{"formula": "gas-phase dissociation Mo(C4H6)⁺ → Mo⁺ + 1,3-C4H6", "case": "ligand: butadiene", "xc": "ωB97M-V//ωB97X-D3(BJ)", "remark": "not checked against measurements", "ΔE of dissociation at 0 K [eV]": 2.38}
{"formula": "the gas-phase dissociation C6H5Br⁺ → C6H4Br (SMILES Brc1[c]cccc1) + H⁺", "case": "parent molecule: bromobenzene", "xc": "ωB97M-V//ωB97X-D3(BJ)", "remark": "not checked against measurements", "ΔE of dissociation at 0 K [eV]": 9.50}
{"formula": "Ni + I⁺ dissociation channel of gas-phase NiI⁺", "xc": "ωB97M-V//ωB97X-D3(BJ)", "remark": "not checked against measurements; includes a large, rough spin-orbit shift; the double hybrid and the other functionals disagree; a ground state's spin is unsure", "ΔE of dissociation at 0 K [eV]": 4.69}
{"formula": "gas-phase dissociation Zr(SH)3⁻ (rearranged) → Zr(SH)2 + SH⁻", "xc": "ωB97M-V//ωB97X-D3(BJ)", "remark": "not checked against measurements; a ground state's spin is unsure", "ΔE of dissociation at 0 K [eV]": 5.03}